Simulation summary

Within GGA-PBEsol, TaNbC2 [P4/mmm] is found to have a wavenumber of the lowest-lying optical phonon at the Brillouin zone centre (negative if imaginary) of 183.5 1/cm. Within SevenNet-0 (machine-learned potential), Ti3Co3GeSi2 [#174] is found to have a wavenumber of the lowest-lying optical phonon at the Brillouin zone centre (negative if imaginary) of 91.57 1/cm. Within MACE-MPA-0 (machine-learned potential), TiWCo4 [#216] is found to have a wavenumber of the lowest-lying optical phonon at the Brillouin zone centre (negative if imaginary) of 48.42 1/cm. LiAlNCl [R3m] was studied in PBE+D3(BJ), where its wavenumber of the lowest-lying optical phonon at the Brillouin zone centre (negative if imaginary) equals 82.72 1/cm.